O substituting for N (site 4 of 4) in In5AlN6 in R3 (16.7% O) was studied in r²SCAN+rVV10 (remark: doubtful), where its calculated widest band gap in the vicinity of the Fermi level equals 0.259 eV. The (010) surface of Nb2O5 in Pmmn (19.3 Å film) was studied in MACE-MPA-0 (machine-learned potential), where its surface energy equals 0.69 J m⁻². The (11-20) surface of PbSnSeTe in R3m (8.9 Å film) was studied in DFT-PBEsol, where its E_vac − E_VBM equals 4.71 eV. Neutral C_i in HfSi4C5 in I-4 (40-atom cell, chemical potentials of the pure elements) was studied in PET-MAD-S 1.6 (machine-learned potential), where its formation energy E_f equals 4.30 eV. TiMoNH in R3m was studied in PET-OMat-S (machine-learned potential), where its lowest optical phonon frequency at Γ (imaginary shown as negative) equals 189.6 cm^-1. A nanosheet of LuTlPI in R3m (3L) was studied in HSE06@PBE, where its calculated energy gap equals 1.44 eV. the PdNi2 (100) surface in Immm (5.3 Å thin film) was studied in DFT-PBE, where its work function φ equals 4.56 eV. BaNi2Bi2O8 in R-3 was studied in DFT-r2SCAN, where its magnetic moment per atom equals 0.13 μB/atom. Within r²SCAN+D3(BJ), ordered Ta0.5Nb0.5WSe0.5S3.5 in Pm is found to have a formation energy from the elements of -1.07 eV/atom. A nanosheet of SnCuO2 in P4mm (2L) was studied in DFT (LDA) (remark: doubtful), where its N(E) within ~0.2 eV of E_F equals 0.364 states/eV per atom. The (010) surface of BiSb3S2Te4 in Cm (8.3 Å film) was studied in r²SCAN+D3(BJ), where its EA equals 4.00 eV. Pd_Co in dicobalt boride in I4/mcm (25% Pd doping) was studied in DFT-PBEsol (remark: doubtful), where its total spin moment per cell equals 3.228 μ_B.